Calculated properties

## hexagonal gallium nitride, boron–manganese defect pair (B_Ga–Mn_Ga), charge +1, spin 3/2, about C1 symmetry, nucleus: Ga with 4 N at 1.94 to 1.98 Å, 3.12 Å from the atom with the most spin
DD-PBE0 on HSE06 geometries results
nuclear quadrupole coupling constant (NQCC) of gallium-69: 12.1 MHz
integrated spin magnetization in the atom's Voronoi volume: 0.011 electrons